First-principles data

formula & space group & case & method & result \\
\hline
CuCo2S4 & Fd-3m & - & MS2 & density of states within about 0.4 eV of the Fermi level 0.410 states/eV per atom \\
NiCu2Al3 & P2/m & Li-for-Ni substitution, on 1 of 4 sublattice sites & DFT (r2SCAN) & density of states within about 0.4 eV of the Fermi level 0.197 states/eV per atom \\
Ca2Ni5Zn5 & P-3m1 & - & DFT (r2SCAN) & density of states within about 0.4 eV of the Fermi level 0.592 states/eV per atom \\
Hf2Ti4C3N3 & Cm & Fe-for-Ti substitution (site 1 of 4), 12.5% Fe-doped & DFT (PBEsol) & density of states within about 0.4 eV of the Fermi level 0.348 states/eV per atom \\
BaHfAl4 & R3m & neutral Al on the Hf site, 24-atom simulation cell, +1% equibiaxial strain parallel to (111) & DFT (PBE) & density of states within about 0.4 eV of the Fermi level 0.550 states/eV per atom \\
InVP2Br2 & P-6m2 & Si-for-P substitution, 25% Si-doped & PBE+D3(BJ) & density of states within about 0.4 eV of the Fermi level 0.600 states/eV per atom \\
Mg4AgAu3 & Im-3m & - & DFT (PBEsol) & density of states within about 0.4 eV of the Fermi level 0.287 states/eV per atom; highest zone-centre vibration of the computed cell 264.0 cm⁻¹; energy of mixing from MgAu and MgAg in the Pm-3m structure -5.330 meV/atom \\
GeSi3C3Sn & Cm & - & DFT (r2SCAN) & density of states within about 0.4 eV of the Fermi level 0.072 states/eV per atom \\
WCr2P3 & P-6m2 & Pb-for-Cr substitution, on 1 of 8 sublattice sites & r2SCAN+rVV10 & density of states within about 0.4 eV of the Fermi level 0.509 states/eV per atom \\
W3MoSi8 & P2/m & neutral C interstitial, 24-atom cell & DFT (PBEsol) & density of states within about 0.4 eV of the Fermi level 0.164 states/eV per atom \\
NbTiAl10 & P312 & Sn-for-Al substitution (site 2 of 5), on 1 of 30 sublattice sites & DFT-LDA & density of states within about 0.4 eV of the Fermi level 0.581 states/eV per atom \\
Al4HfZrC5 & R3m & - & DFT (r2SCAN) & density of states within about 0.4 eV of the Fermi level 0.144 states/eV per atom \\
SrCa2Cu3O6 & P2/m & - & DFT (PBE) & density of states within about 0.4 eV of the Fermi level 0.199 states/eV per atom \\
TiSeS & P-3m1 & P-for-S substitution, on 1 of 8 sublattice sites & PBE+D3(BJ) & density of states within about 0.4 eV of the Fermi level 0.286 states/eV per atom \\
InCu3O2 & R-3m & N-for-O substitution, on 1 of 8 sublattice sites & revPBE & density of states within about 0.4 eV of the Fermi level 0.176 states/eV per atom \\
SnGe7 & R3m & - & DFT (r2SCAN) & density of states within about 0.4 eV of the Fermi level 0.045 states/eV per atom \\